Calculated properties

Crystal & Symmetry & System & Functional & Remark & Result \\
\hline
amorphous-phase InGaZnO4 & - & O atom (bonded to 2 In, 1 Ga and 1 Zn; 3.54 Å from the defect) at interstitial H (charge -1; as H on metal; nearest metals Ga at 1.7 Å, Zn at 1.7 Å, Zn at 2.8 Å, Ga at 3.1 Å and Zn at 3.2 Å) & LAK on r²SCAN geometries & such values missed their lab check; a learned potential made the glass; usually not the lowest form at this charge & quadrupole coupling C_Q of ¹⁷O 2.85 MHz \\
Si(110):H, one H on each top Si atom, after substituting Cl for 2.4 H per nm² & - & removal of one surface atom as SiCl2(g), in-plane supercell area: 1.25 nm2 & r²SCAN+rVV10 & not checked against measurements; an upper bound & removal energy (at the easiest site found, with any ligands taken from the surface) 5.30 eV \\
Mn at the Σ5 (310)[001] symmetric tilt grain boundary in fcc Cu & - & one solute atom per 0.81 nm² & RPBE & only its sign in r2SCAN was checked against measurements & Rice-Wang change in the work of separation per solute atom (negative if embrittling) (solute at its most stable site on either fracture surface) 0.50 eV \\
Ru(0001), with a quarter layer of O in hcp hollows (2×2) & - & C atom (bonded to 3 H and Si; one of 3 alike) of intact adsorbed trimethyl(pyrrolidino)silane, coverage 0.99 per nm² & RPBE ΔSCF on r²SCAN+rVV10 geometries & not checked against measurements; the hole is probably overscreened in this small cell; a charge-transfer final state, so the main line may lie higher & core-level C 1s binding-energy shift (relative to C bonded to 3 H and Si in gaseous SiMe3(NC4H8), after adding the adsorbate-free surface's work function) 0.24 eV \\
(0001) face of alpha-quartz SiO2 bearing 9.7 geminal silanols per square nanometer & - & etch step (*O)SiF3 + HCl(g) + H2O(g) → *OH + H2O(g) + SiClF3(g) (HCl breaking the last Si-O back bond, with H2O as the proton's relay; once the site has reacted with 1 HF), lateral cell size: 1.44 nm² & RPBE//r²SCAN+rVV10 & not checked against measurements; a better way to the gas may need less & desorption energy of both gaseous products 0.23 eV \\
the reaction MoOCl4(g) + 3 SiH4(g) → Mo(s) + 2 SiCl2(g) + SiH3OH(g) + 4 H2(g) & - & - & ωB97M(2) with measured sublimation enthalpies & the same calculation in ωB97M-V missed its lab check & reaction enthalpy at 298 K -1.16 eV \\
(001)-oriented monoclinic HfO2 after surface hydroxylation (7.6 × 10¹⁴ OH/cm² in bridging sites) & - & surface O atom (bonded to 2 Hf, and to Mo of the adsorbate; 0.9 Å below the adsorbate-free surface's top heavy atom) beside the adsorbed product of the step O-H* + MoO2Cl2 → O-MoO2Cl* + HCl, coverage = 0.95/nm2 & r²SCAN ΔSCF on r²SCAN+rVV10 geometries & its lab check passed, but had no case like this; the product may have lower forms & core-level O 1s binding energy (from the vacuum level of the adsorbate-free surface, calibrated to one measured line) 534.73 eV; core-level O 1s binding-energy shift (relative to the substrate's own line) -0.57 eV; initial-state part of the O 1s shift (relative to the substrate's own line) -0.54 eV; final-state (screening) part of the O 1s shift (relative to the substrate's own line) -0.03 eV \\
4H-SiC & P63mc & Ir on Si's site, on the hexagonal site of Si, net spin 2 μB at charge -1 and 3 μB at charge -2 & HISS & this method missed its lab check & transition level above valence band (-1/-2) 3.09 eV; transition level below conduction band (-1/-2) 0.59 eV \\
amorphous-phase Ga2O3 & - & O atom (bonded to 3 Ga; 3.13 Å from the defect) at an O vacancy (charge 0; the missing O was bonded to 3 Ga; nearest metals Ga at 1.5 Å, Ga at 1.6 Å, Ga at 2.5 Å, Ga at 3.3 Å and Ga at 3.3 Å) & DFT-r2SCAN & not checked against measurements; a learned potential made the glass; with the core hole its sign may differ & initial-state O 1s binding-energy shift (relative to its element's mean in the defect-free film) -0.57 eV; initial-state O 1s binding-energy shift (relative to the same atom without the defect) -0.22 eV \\